With PBEsol, we obtain for SnHfPb<sub>2</sub>O<sub>6</sub> (space group Pmm2, #25) a theoretical density of 9.642 g/cm3, an average nearest-neighbor distance ⟨d<sub>NN</sub>⟩ of 2.104 Å, a lattice constant a of 4.109 Å, a cell length b of 5.773 Å and a c of 5.864 Å.
With PBE, we obtain for HfTiO4 (space group R-3m) a calculated E<sub>g</sub>^dir of 1.866 eV.
With GFN1-xTB (tight binding), we obtain for AlB<sub>3</sub>As<sub>4</sub> (space group Imm2, #44) (remark: doubtful: it relaxed to a cell whose proportions differ from the given one's by over 8%) a cell volume per atom of 16.6 A^3/atom.
Calculations on GeSiO<sub>4</sub> (space group I4<sub>1</sub>md, #109) (on the lattice of SnSiO4) with optB88-vdW yield an effective mass of electrons of 0.20 m_e.
Calculations on Co<sub>3</sub>Ti<sub>3</sub>Si<sub>2</sub>Ge (space group P-6, #174) (-1% biaxial strain in the (0001) plane) with CHGNet 0.3.0 (machine-learned potential) yield a strain energy per atom of 1.268 meV/atom and a half-trace of the in-plane stress tensor (compression negative) of -1.665 GPa.
Calculations on titanium(IV) oxide (space group P4<sub>2</sub>/nmc, #137) (at 2 GPa) with GW (G0W0@LDA) yield a calculated E<sub>g</sub>^dir of 3.950 eV. When TiO2 (anatase, I41/amd) at ambient pressure is measured, the smallest direct gap is 3.5 eV.
With RPBE, we obtain for Lu4O3Te3 (space group Cm) (remark: doubtful: it includes the strain energy of another functional's geometry) a ΔH<sub>f</sub> of -2.35 eV/atom.
Calculations on NiCo<sub>5</sub>Fe<sub>6</sub> (space group Cmmm, #65) (-1% biaxial strain in the (001) plane) with r²SCAN yield a lattice constant a of 3.979 Å, a cell length b of 11.93 Å, a c of 5.736 Å, a theoretical density of 8.396 g/cm3, an average nearest-neighbor distance ⟨d<sub>NN</sub>⟩ of 2.443 Å and a minimum distance from Co to its nearest neighbors of 2.439 Å.
Calculations on Sm3InN (space group Pm-3m, no. 221) with r2SCAN+D3(BJ) yield a total magnetic moment per atom of 3.33 μ_B/atom.
Calculations on Nb<sub>4</sub>CP<sub>3</sub> (space group Pmmm, #47) (at 20 GPa) with PBEsol yield an electronic density of states near the Fermi level (within about 0.2 eV) of 0.510 states/eV per atom.
Calculations on Zn<sub>2</sub>Mg<sub>2</sub>S<sub>3</sub>Se (space group P3m1, #156) (+1.6% biaxial strain in the (0001) plane) with PBEsol+D3(BJ) yield a calculated E<sub>g</sub>^dir of 1.798 eV.
Calculations on In<sub>2</sub>NAs (space group R3m, #160) (-3% biaxial strain in the (11-20) plane) with PET-MAD-S 1.6 (machine-learned potential) yield a strain energy per atom of 18.58 meV/atom and a half-trace of the in-plane stress tensor (compression negative) of -4.774 GPa.